Simulation summary

a layer of atomic N on the Cu(111) surface, 9.9 N atoms/nm²; BEEF-vdW on rescaled rev-vdW-DF2 geometries (remark: the same calculation in rev-vdW-DF2 missed its lab check on pure metals; the layer reconstructs the surface, and other reconstructions may be lower; metastable, as a structure with two adatoms bonded lies lower); reaction energy per N atom for NH₃(g) → N* + 3/2 H₂(g), negative if exothermic: 2.85 eV
a layer of atomic N on the Si/Ti-terminated C54-TiSi2(131) surface, axes a < b < c, 9.5 N atoms/nm²; r²SCAN+rVV10 on rescaled rev-vdW-DF2 geometries (remark: the same calculation in rev-vdW-DF2 missed its lab check on pure metals; the layer reconstructs the surface, and other reconstructions may be lower); reaction energy per N atom for NH₃(g) → N* + 3/2 H₂(g), negative if exothermic: -0.28 eV
Si/Ti-terminated TiSi(210) surface covered by a layer of N atoms, axes b < c < a, 5.1 N atoms/nm²; r²SCAN+rVV10 on rescaled rev-vdW-DF2 geometries (remark: the same calculation in rev-vdW-DF2 missed its lab check on pure metals); reaction energy per N atom for NH₃(g) → N* + 3/2 H₂(g), negative if exothermic: -0.21 eV
atomic N adsorbed as a layer on the Al-terminated (100) face of NiAl, 10.6 at./nm² of N; rev-vdW-DF2 (remark: this method missed its lab check on pure metals; the clean slab may be magnetic); reaction energy per N atom for NH₃(g) → N* + 3/2 H₂(g), negative if exothermic: -0.65 eV
a layer of atomic N on the stepped Ir(211) surface, 9.6 N atoms/nm²; rev-vdW-DF2 (remark: this method missed its lab check on pure metals; metastable, as a structure with two adatoms bonded lies lower); reaction energy per N atom for NH₃(g) → N* + 3/2 H₂(g), negative if exothermic: 1.03 eV